1. SnPb$_2$SiO$_8$ (C2/m, No. 12), fixed SnGe$_2$SiO$_8$ cell: M05-2X computed band gap 7.37 eV
2. BaCuAl3 (I4mm): r²SCAN computed band gap 0.00 eV